Niobium diffusion by exchange with a vacancy in ruthenium aluminide (Pm-3m) (substitutional on the Al site, paired with an Al vacancy, chemical potentials limited by the elemental phases or spontaneous vacancy formation, competing compounds neglected) was studied in r2SCAN meta-GGA (remark: this method missed its lab check; the vacancy wasn't relaxed in its final electronic state; diffusion in real samples may be far faster), where its diffusion activation energy at the equilibrium vacancy concentration under Ru-rich conditions equals 6.25 eV and its diffusion activation energy at the equilibrium vacancy concentration under Al-rich conditions equals 7.68 eV.
Calcium diffusion by exchange with a vacancy in Ru2Al3 (I4/mmm) (substitutional on the Al site, paired with an Al vacancy, chemical potentials limited by the elemental phases or spontaneous vacancy formation, competing compounds neglected) was studied in r2SCAN meta-GGA (remark: this method missed its lab check; an upper bound; diffusion in real samples may be far faster), where its diffusion activation energy at the equilibrium vacancy concentration under Ru-rich conditions equals 3.10 eV and its diffusion activation energy at the equilibrium vacancy concentration under Al-rich conditions equals 4.37 eV.
Within r2SCAN meta-GGA, Ca migration by the vacancy mechanism in TaC (Fm-3m) (on Ta's site, paired with a vacancy of Ta, rich limits set by the pure elements or spontaneous vacancies, ignoring other compounds) (remark: this method missed its lab check; a saddle isn't fully relaxed; diffusion in real samples may be far faster) is found to have a diffusion activation energy at the equilibrium vacancy concentration under Ta-rich conditions of 8.16 eV and a diffusion activation energy at the equilibrium vacancy concentration under C-rich conditions of 7.53 eV.
Within r2SCAN meta-GGA, iron diffusion by exchange with a vacancy in platinum dialuminide (Fm-3m) (substitutional on the Al site, paired with an Al vacancy, chemical potentials limited by the elemental phases or spontaneous vacancy formation, competing compounds neglected) (remark: this method missed its lab check; diffusion in real samples may be far faster) is found to have a diffusion activation energy at the equilibrium vacancy concentration under Pt-rich conditions of 2.03 eV and a diffusion activation energy at the equilibrium vacancy concentration under Al-rich conditions of 3.48 eV.
Ga migration by the vacancy mechanism in NiSi2 (Fm-3m) (on Si's site, paired with a vacancy of Si, rich limits set by the pure elements or spontaneous vacancies, ignoring other compounds) was studied in r2SCAN meta-GGA (remark: this method missed its lab check; an upper bound; diffusion in real samples may be far faster), where its diffusion activation energy at the equilibrium vacancy concentration under Ni-rich conditions equals 1.44 eV and its diffusion activation energy at the equilibrium vacancy concentration under Si-rich conditions equals 1.61 eV.
Within PBEsol on r²SCAN geometries, platinum diffusion by exchange with a vacancy in titanium disilicide (Cmcm) (substituting for Si, with an Si vacancy partner, cell setting a < c < b, rich conditions bounded by the elemental phases or by spontaneous vacancy formation, other compounds neglected) (remark: the same calculation in r2SCAN missed its lab check; diffusion in real samples may be far faster) is found to have a diffusion activation energy at the equilibrium vacancy concentration under Ti-rich conditions of 1.65 eV and a diffusion activation energy at the equilibrium vacancy concentration under Si-rich conditions of 2.66 eV.
Within optB86b-vdW on r²SCAN geometries, osmium diffusion by exchange with a vacancy in molybdenum phosphide (P-6m2) (substitutional on the P site, paired with a P vacancy, chemical potentials limited by the elemental phases or spontaneous vacancy formation, competing compounds neglected) (remark: the same calculation in r2SCAN missed its lab check; an upper bound; diffusion in real samples may be far faster) is found to have a diffusion activation energy at the equilibrium vacancy concentration under Mo-rich conditions of 3.06 eV and a diffusion activation energy at the equilibrium vacancy concentration under P-rich conditions of 4.43 eV.
Vanadium diffusion by exchange with a vacancy in Ta2AlC (P6_3/mmc) (substitutional on the Al site, paired with V_Al) was studied in r2SCAN meta-GGA (remark: this method missed its lab check; diffusion in real samples may be far faster), where its Q with thermal equilibrium vacancies (relative to bulk Al) equals 4.17 eV.
Within RPBE on r²SCAN geometries, osmium diffusion by exchange with a vacancy in diniobium nitride (P-31m) (substitutional on the Nb site, paired with a Nb vacancy, chemical potentials limited by the elemental phases or spontaneous vacancy formation, competing compounds neglected) (remark: the same calculation in r2SCAN missed its lab check; diffusion in real samples may be far faster) is found to have a diffusion activation energy at the equilibrium vacancy concentration under Nb-rich conditions of 5.09 eV and a diffusion activation energy at the equilibrium vacancy concentration under N-rich conditions of 3.87 eV.
Within PBEsol on r²SCAN geometries, indium diffusion by exchange with a vacancy in zirconium diboride (P6/mmm) (substitutional on the Zr site, paired with a Zr vacancy, chemical potentials limited by the elemental phases or spontaneous vacancy formation, competing compounds neglected) (remark: the same calculation in r2SCAN missed its lab check; may not be converged with the cell's size; diffusion in real samples may be far faster) is found to have a diffusion activation energy at the equilibrium vacancy concentration under Zr-rich conditions of 10.92 eV and a diffusion activation energy at the equilibrium vacancy concentration under B-rich conditions of 7.68 eV.
Niobium diffusion by exchange with a vacancy in osmium (P6_3/mmc) (substitutional on the Os site, paired with V_Os) was studied in PBEsol on r²SCAN geometries (remark: the same calculation in r2SCAN missed its lab check on differences between solutes), where its Q with thermal equilibrium vacancies equals 6.53 eV and its activation energy of diffusion at a fixed vacancy concentration equals 3.05 eV.
Within r2SCAN meta-GGA, osmium diffusion by exchange with a vacancy in RuTi (Pm-3m) (substitutional on the Ti site, paired with a Ti vacancy, chemical potentials limited by the elemental phases or spontaneous vacancy formation, competing compounds neglected) (remark: this method missed its lab check; may not be converged with the cell's size; an upper bound; diffusion in real samples may be far faster) is found to have a diffusion activation energy at the equilibrium vacancy concentration under Ru-rich conditions of 4.80 eV and a diffusion activation energy at the equilibrium vacancy concentration under Ti-rich conditions of 6.50 eV.
Within r2SCAN meta-GGA, osmium diffusion by exchange with a vacancy in niobium carbide (Fm-3m) (substitutional on the Nb site, paired with a Nb vacancy, chemical potentials limited by the elemental phases or spontaneous vacancy formation, competing compounds neglected) (remark: this method missed its lab check; diffusion in real samples may be far faster) is found to have a diffusion activation energy at the equilibrium vacancy concentration under Nb-rich conditions of 7.03 eV and a diffusion activation energy at the equilibrium vacancy concentration under C-rich conditions of 6.97 eV.
Beryllium diffusion by exchange with a vacancy in tantalum disilicide (P6_222) (substitutional on the Si site, paired with a Si vacancy, chemical potentials limited by the elemental phases or spontaneous vacancy formation, competing compounds neglected) was studied in r2SCAN meta-GGA (remark: this method missed its lab check; diffusion in real samples may be far faster), where its diffusion activation energy at the equilibrium vacancy concentration under Ta-rich conditions equals 2.33 eV and its diffusion activation energy at the equilibrium vacancy concentration under Si-rich conditions equals 3.02 eV.
Within optB86b-vdW on r²SCAN geometries, bismuth diffusion by exchange with a vacancy in tungsten carbide (P-6m2) (substitutional on the W site, paired with a W vacancy, chemical potentials limited by the elemental phases or spontaneous vacancy formation, competing compounds neglected) (remark: the same calculation in r2SCAN missed its lab check; diffusion in real samples may be far faster) is found to have a diffusion activation energy at the equilibrium vacancy concentration under W-rich conditions of 9.73 eV and a diffusion activation energy at the equilibrium vacancy concentration under C-rich conditions of 9.23 eV.
Beryllium diffusion by exchange with a vacancy in TiTaN2 (I4_1/amd) (alloy with ordered site occupancy, diffusing atom at a N lattice site, forming a pair with a missing N atom) was studied in RPBE on r²SCAN geometries (remark: the same calculation in r2SCAN missed its lab check; diffusion in real samples may be far faster), where its Q with thermal equilibrium vacancies (relative to N2) equals 3.44 eV.
Within optB86b-vdW on r²SCAN geometries, Hf migration by the vacancy mechanism in ZrSi2 (Cmcm) (on Zr's site, paired with a vacancy of Zr, axes c < a < b, rich limits set by the pure elements or spontaneous vacancies, ignoring other compounds) (remark: the same calculation in r2SCAN missed its lab check; diffusion in real samples may be far faster) is found to have a diffusion activation energy at the equilibrium vacancy concentration under Zr-rich conditions of 8.67 eV and a diffusion activation energy at the equilibrium vacancy concentration under Si-rich conditions of 6.66 eV.
Within PBEsol on r²SCAN geometries, niobium diffusion by exchange with a vacancy in hafnium diboride (P6/mmm) (substitutional on the Hf site, paired with a Hf vacancy, chemical potentials limited by the elemental phases or spontaneous vacancy formation, competing compounds neglected) (remark: the same calculation in r2SCAN missed its lab check; may not be converged with the cell's size; diffusion in real samples may be far faster) is found to have a diffusion activation energy at the equilibrium vacancy concentration under Hf-rich conditions of 12.02 eV and a diffusion activation energy at the equilibrium vacancy concentration under B-rich conditions of 8.78 eV.
Nb migration by the vacancy mechanism in Mo2C (Pbcn) (on Mo's site, paired with a vacancy of Mo, axes a < c < b, rich limits set by the pure elements or spontaneous vacancies, ignoring other compounds) was studied in optB86b-vdW on r²SCAN geometries (remark: the same calculation in r2SCAN missed its lab check; diffusion in real samples may be far faster), where its diffusion activation energy at the equilibrium vacancy concentration under Mo-rich conditions equals 5.33 eV and its diffusion activation energy at the equilibrium vacancy concentration under C-rich conditions equals 5.05 eV.
Within r2SCAN meta-GGA, osmium diffusion by exchange with a vacancy in vanadium nitride (P-6m2) (substitutional on the V site, paired with a V vacancy, chemical potentials limited by the elemental phases or spontaneous vacancy formation, competing compounds neglected) (remark: this method missed its lab check; diffusion in real samples may be far faster) is found to have a diffusion activation energy at the equilibrium vacancy concentration under V-rich conditions of 6.95 eV and a diffusion activation energy at the equilibrium vacancy concentration under N-rich conditions of 4.24 eV.
Vanadium diffusion by exchange with a vacancy in pentatitanium trisilicide (P6_3/mcm) (substitutional on the Ti site, paired with a Ti vacancy, chemical potentials limited by the elemental phases or spontaneous vacancy formation, competing compounds neglected) was studied in PBEsol on r²SCAN geometries (remark: the same calculation in r2SCAN missed its lab check; diffusion in real samples may be far faster), where its diffusion activation energy at the equilibrium vacancy concentration under Ti-rich conditions equals 6.06 eV and its diffusion activation energy at the equilibrium vacancy concentration under Si-rich conditions equals 4.72 eV.
Within optB86b-vdW on r²SCAN geometries, tin diffusion by exchange with a vacancy in OsAl (Pm-3m) (substitutional on the Al site, paired with an Al vacancy, chemical potentials limited by the elemental phases or spontaneous vacancy formation, competing compounds neglected) (remark: the same calculation in r2SCAN missed its lab check; an upper bound; diffusion in real samples may be far faster) is found to have a diffusion activation energy at the equilibrium vacancy concentration under Os-rich conditions of 5.58 eV and a diffusion activation energy at the equilibrium vacancy concentration under Al-rich conditions of 6.32 eV.
Within optB86b-vdW on r²SCAN geometries, manganese diffusion by exchange with a vacancy in titanium trialuminide (I4/mmm) (from Mn_Al plus V_Al, ground-state pair has Mn moved to the Ti sublattice, rich-limit chemical potentials from the elements or vanishing vacancy formation energy, competing compounds neglected) (remark: the same calculation in r2SCAN missed its lab check; a lower, disordered structure isn't counted; an upper bound; diffusion in real samples may be far faster) is found to have a diffusion activation energy at the equilibrium vacancy concentration under Ti-rich conditions of 2.59 eV and a diffusion activation energy at the equilibrium vacancy concentration under Al-rich conditions of 3.12 eV.
Within r2SCAN meta-GGA, lithium diffusion by exchange with a vacancy in iridium monosilicide (Pnma) (Si sublattice, paired with V_Si, lattice parameters b < a < c, rich limits at the elemental references or the onset of spontaneous vacancy formation, other compounds not considered) (remark: this method missed its lab check; diffusion in real samples may be far faster) is found to have a diffusion activation energy at the equilibrium vacancy concentration under Ir-rich conditions of 2.69 eV and a diffusion activation energy at the equilibrium vacancy concentration under Si-rich conditions of 4.16 eV.